Simulation summary

amorphous HfO₂/amorphous InGaZnO₄ heterostructure, O vacancy with added F (charge +1; 0.9 Å into the amorphous InGaZnO4 from the interface; nearest its centre are F at 0.0 Å, In at 2.1 Å and Zn at 2.1 Å) in a stack; PBEsol on HSE06 geometries (remark: atoms' shifts narrowly missed their lab check; one small model of the interface; includes a wider rearrangement of the stack); In 3d ΔBE due to the defect (initial state, single atom, r = 2.1 Å from the defect centre) 0.10 eV; Zn 2p ΔBE due to the defect (initial state, single atom, r = 2.1 Å from the defect centre) -0.15 eV; O 1s ΔBE due to the defect (initial state, single atom, r = 2.6 Å from the defect centre) 0.09 eV; O 1s ΔBE due to the defect (initial state, single atom, r = 2.7 Å from the defect centre) 0.01 eV; Hf 4f ΔBE due to the defect (initial state, single atom, r = 2.7 Å from the defect centre) -0.39 eV; initial-state O 1s BE shift due to the defect for the atom with the 3rd highest of 3 distinct values 2.9 Å from its center 0.11 eV
single Zr-for-Ru substitution in the uppermost atomic plane of Ru(10-11); r²SCAN+rVV10 on rescaled rev-vdW-DF2 geometries (remark: the same calculation in rev-vdW-DF2 missed its lab check on pure metals); E_sub (Zr replacing Ru, solid Zr and Ru as references) -2.00 eV; segregation energy relative to the equivalent site 4.4 Å below the surface (negative if this site is favored) -1.55 eV
gas-phase dissociative electron attachment e⁻ + RhCp(vtms) → RhCp⁻ + SiMe3(vinyl), vtms: vinyltrimethylsilane; ωB97M-V//ωB97X-D3(BJ) (remark: not checked against measurements); reaction threshold energy from thermochemistry at 0 K 1.60 eV
interstitial Nb in a-SiN:H with 20 at.% H, lowest-energy site per supercell, averaged over supercells; r²SCAN+rVV10 on r²SCAN geometries (remark: not checked against measurements; the glass is a bond-switching model; the guest binds to a flaw of the glass in some cells); ε(3+/2+) − Ev 0.59 eV
neutral Si–N bond hydrolysis in Si(OH)₃–N(CH₃)SiH₃ (SiCN cluster model) in water, competing associative path, not the lowest found, 3 extra explicit waters, pure water; ωB97M-V/C-PCM//B3LYP-D4 (remark: this method missed its lab check; ωB97M-V's Si-N barriers are far below those from measured etch rates); largest free energy barrier at 25 °C measured from the reactants or any preceding minimum 86.5 kJ/mol
LaCu₂Si₂ [I4/mmm, tetragonal]; LAK (remark: not checked against measurements); SF, summed over both spins 19.7 Å⁻²; ⟨vF⟩ 7.87 ×10⁵ m/s; g(EF), electronic density of states per atom at the Fermi level 0.281 states/(eV atom)
In2O3 (Ia-3) with S on 1.04% of the O sites (4.8×10²⁰ cm⁻³), periodic array of neutral dopants, at the undoped r2SCAN lattice, no spin-orbit coupling; TASK on r²SCAN geometries (remark: the same calculation in HSE06 missed its lab check; other states lie between the host-like edges); calculated change in Eg with doping (host-like valence edge to host-like conduction edge) 0.046 eV
monoclinic hafnia [P2₁/c, monoclinic], N_O–Ca_Hf, charge +1, spin 1, on the O site with 3 Hf at a mean 2.08 Å, about C1 symmetry, nucleus: O with 4 Hf at 2.13 to 2.28 Å, 2.54 Å from the atom with the most spin; DFT-HSE06; ¹⁷O hyperfine coupling (Axx + Ayy + Azz)/3 -2.42 MHz; anisotropic ¹⁷O hyperfine coupling constant b (A∥ = a + 2b) -1.76 MHz; ¹⁷O CQ -1.10 MHz; asymmetry parameter η 0.36; integrated spin magnetization in the atom's Voronoi volume 0.019 electrons; atomic s spin population ρs (PAW sphere) 0.001 electrons
anatase (titania), Cr_Ti, charge 0, spin 1, about C2v symmetry, nucleus: O with 2 Ti at 1.90 to 1.96 Å and 1 Cr at 1.95 Å, 1.95 Å from the atom with the most spin, mean of 2 alike; DD-PBE0 on HSE06 geometries; ¹⁷O hyperfine coupling (Axx + Ayy + Azz)/3 2.09 MHz; anisotropic ¹⁷O hyperfine coupling constant b (A∥ = a + 2b) 1.63 MHz; ¹⁷O CQ -2.47 MHz; integrated spin magnetization in the atom's Voronoi volume 0.028 electrons
β-Si3N4(0001) with 6.0 NH2 and 6.0 NH per nm², intact adsorbed (3-aminopropyl)triethoxysilane, coverage 0.67 per nm²; r²SCAN on r²SCAN+rVV10 geometries; adsorption-induced vacuum level shift ΔE_vac (relative to the surface without adsorbate) -0.11 eV
Os [P63/mmc], Zn migration by the vacancy mechanism, on Os's site, paired with a vacancy of Os; DFT-r2SCAN; zinc Bader net charge in the minimum-energy state 0.46 e; magnetic moment of Zn in the lowest-energy state 0 μ_B; ground-state relaxation volume -4.0 Å^3; minimum Zn-Os distance in the ground state 2.66 Å
fluorinated m-ZrO₂(-111) with 18.0 F/nm², reaction Zr* + 4 F* + 2 SiBr4(g) → Zr vacancy + ZrF2Br2(g) + 2 SiFBr3(g) at a top Zr atom (originally bonded to 6 F; already out on the surface, 6.4 Å from its lattice site), after surface restructuring, in a cell of 1.33 nm²; RPBE//r²SCAN+rVV10 (remark: r2SCAN+rVV10 missed its lab check on which materials etch; the surface has many rebuilt forms, and lower ones may exist; the surface is metastable, as it has a lower form); overall reaction energy per removed atom 0.45 eV
non-crystalline In-Zn oxide of metal composition In:Zn = 1:1, O atom (bonded to 2 In and 2 Zn at 1.99 to 2.17 Å), pristine, quenched model 6; LAK on r²SCAN geometries (remark: such values missed their lab check; a learned potential made the glass; the sign means little, as η is near 1); electric quadrupole coupling constant C_Q of the O-17 nucleus -2.50 MHz
parallel-plate capacitor of wurtzite-type Ga₀.₆₇Sc₀.₃₃N(0001) with both Ta(110) plates grounded, 8 cation layers, ordered zigzag-chain alloy, bcc Ta electrodes lattice-matched to the film, monodomain; PBEsol on r²SCAN+rVV10 geometries (remark: not checked against measurements; the electrode is strained by up to 6.4%; an interface reacted; rough, as the potential in the film isn't linear); internal electric field along the film normal (positive along the polarization) -0.6 MV/cm
non-crystalline In-Zn oxide of metal composition In:Zn = 5:1, In atom (neighbours O at 2.04, 2.08, 2.08 and 2.18 Å; H at 2.43 Å; nearest metal In at 2.99 Å; 2.21 Å from the defect) at an O vacancy holding one H (charge 0; as H on metal; the missing O was bonded to 3 In; nearest metals In at 2.1 Å, In at 2.1 Å, In at 2.2 Å, In at 3.1 Å and Zn at 3.5 Å); LAK on r²SCAN geometries (remark: not checked against measurements; a learned potential made the glass; the structure isn't a minimum in HSE06; it may ionize in a larger cell; the isotropic part lacks core polarization; this form is never the stable one in HSE06); isotropic hyperfine interaction with the indium-115 nucleus 653 MHz; A_min(¹¹⁵In) (hyperfine principal value of smallest magnitude) 612 MHz; ¹¹⁵In A-tensor principal value (middle by absolute value) 616 MHz; largest-magnitude principal value of the ¹¹⁵In hyperfine tensor 733 MHz
antipolar orthorhombic (Pbca) Hf0.5Zr0.5O2 with Ce on 12.5% of the cation sites, clamped to the polar phase's (001) plane at 0% biaxial strain, in its own lowest orientation, one quasi-random Hf14Zr14Ce4O64 cell; DFT-r2SCAN (remark: not checked against measurements); total energy relative to the ferroelectric orthorhombic (Pca2_1) film -1.6 meV per formula unit
Ti2AlN [P63/mmc], In migration by the vacancy mechanism, on Al's site, paired with a vacancy of Al; RPBE on r²SCAN geometries (remark: the same calculation in r2SCAN missed its lab check; diffusion in real samples may be far faster); Ea for diffusion, equilibrium cv, vs. bulk Al 3.49 eV
GaN (gallium(III) nitride), Nᵢ–Fe_Ga, charge +2, spin 2, about C1 symmetry, nucleus: Ga with 4 N at 1.93 to 1.96 Å, 3.18 Å from the atom with the most spin; DD-PBE0 on HSE06 geometries (remark: may be spin-contaminated); e²qQ/h for ⁶⁹Ga -8.19 MHz; integrated spin magnetization in the atom's Voronoi volume 0.009 electrons
HfN (hafnium mononitride) [Fm-3m, cubic], iridium diffusion via vacancies, replacing nitrogen, with a nitrogen-site vacancy as its partner; DFT-r2SCAN (remark: this method missed its lab check); extrinsic diffusion activation energy (fixed vacancy concentration) 3.21 eV
oxidative addition reaction Rh(CH₂CHCH₂)(CO) + SiH₂Cl₂ → Rh(CH₂CHCH₂)(SiH₂Cl)Cl(CO) in the gas phase; ωB97X-D3(BJ) (remark: an atom bridges the metal and another atom in the product); distance in the product between the formerly bonded Si and Cl atoms 2.56 Å; Mayer bond order (MBO) of the cleaved Si–Cl bond in the product 0.36; new Rh–Si bond length in the product 2.28 Å; Mayer bond order (MBO) of the newly formed Rh–Si bond in the product 0.88; new Rh–Cl bond length in the product 2.35 Å; Mayer bond order (MBO) of the newly formed Rh–Cl bond in the product 0.69
isolated F adatom on a freestanding 2H-phase WSe₂ monolayer biaxially stretched by 2%; DFT-HSE06 (remark: such values missed their lab check); ε(+/0) − Ev 0.35 eV; Ec − ε(+/0) 1.44 eV; absolute (+1/0) transition level (vacuum level = 0) -5.21 eV; ε(0/-) − Ev 0.81 eV; Ec − ε(0/-) 0.98 eV; absolute (0/-1) transition level (vacuum level = 0) -4.75 eV
the aqueous equilibrium [Sb(OH)6]⁻ + H4SiO4 ⇌ [Sb(H3SiO4)(OH)5]⁻ + H2O, ligand, in any protonation state: silicate; LC-ωPBE-D3(BJ)/SMD//B3LYP-D4 with no outer waters (remark: not checked against measurements, and ωB97M-V/SMD's mean absolute error on binding constants is 9.3 log units); log10(Keq) at T = 25 °C 2.9
adsorbed Al(C₂H₅)Cl on the Al/Cu-terminated (001) facet of the η2 phase of CuAl (lattice parameters a > c > b); r²SCAN+rVV10//rev-vdW-DF2 (remark: the same calculation in rev-vdW-DF2 missed its lab check); formation energy taking Al(s), CH₄(g), HCl(g) and H₂(g) as the reference states -0.75 eV
CdTe (cadmium telluride), Hᵢ–P_Te, lowest-energy structure taken separately for each charge; DFT-r2SCAN (remark: not checked against measurements); Ω_rel at q = 0 -4.6 Å^3; slope of the defect formation energy versus biaxial strain in the (001) plane (tensile positive) for charge state 0 8 meV/%; dE_f/dε for uniaxial stress ∥ [110] (ε > 0 in tension, q = 0, min. over orientations) 0 meV/%; highest slope of formation energy vs. tensile strain among defect orientations, uniaxial stress along [110], charge 0 7 meV/%